TmCd2 in No. 191, (0001) surface, outermost layer 2 Cd, subsurface Tm and, on the other side, outermost layer Tm, subsurface 2 Cd by r2SCAN → mean surface energy 1.11 J/m², mean tensile surface stress averaged over directions 0.4 N/m
C15 CaAl2, (110) surface, outermost layer CaAl, subsurface Al and, on the other side, outermost layer Al, subsurface CaAl by r2SCAN → mean surface energy 1.12 J/m², mean tensile surface stress averaged over directions 0.4 N/m
GdAl22O34 in No. 2, (001) surface, outermost layer a half-occupied layer of GdO2, subsurface 2 Al by r2SCAN → mean surface energy 0.93 J/m², mean tensile surface stress averaged over directions 0.1 N/m
hexagonal Laves phase ZrOs2, (0001) surface, outermost layer Os, subsurface Zr and, on the other side, outermost layer Zr, subsurface 3 Os by r2SCAN → mean surface energy 2.91 J/m², mean tensile surface stress averaged over directions 2.4 N/m
V2Rh3Ir3 in No. 38, (100) surface, outermost layer VRhIr2, subsurface VRh2Ir and, on the other side, outermost layer VRh2Ir, subsurface VRhIr2 by r2SCAN → mean surface energy 2.67 J/m², mean tensile surface stress averaged over directions 3.0 N/m
CaLaFe2O6 in Pmn21, (100) surface, ending in 2 O over 2 Fe and, on the other side, ending in CaLaO2 over 2 O by r2SCAN → mean surface energy 1.30 J/m², mean tensile surface stress averaged over directions 2.1 N/m
W3MnB4 in No. 25, (001) surface, outermost layer B, subsurface W and, on the other side, outermost layer B, subsurface W, W, B, B and Mn by r2SCAN → mean surface energy 2.59 J/m², mean tensile surface stress averaged over directions 4.2 N/m
germanium(IV) oxide (GeO2) in No. 33, (011) surface, outermost layer a half-occupied layer of O, subsurface O and Ge by r2SCAN → mean surface energy 0.63 J/m², mean tensile surface stress averaged over directions 0.5 N/m